Simulation summary

Calculations on Zr3CoSi3 (C2/m) with PBEsol yield a formation energy of -0.99 eV per atom.
With SevenNet-0 (machine-learned potential), we obtain for Hf4FeGa (P4/mcc) a formation energy of -0.37 eV per atom.
With PET-OMat-S+D3(BJ) (machine-learned potential), we obtain for Ba2Zn2Se3S (C2/m) a formation energy of -1.27 eV per atom.
Calculations on monoclinic C₁₀H₄Cl₂N₄Te₄ (P2₁/c) with rVV10 yield a formation energy of 0.13 eV per atom.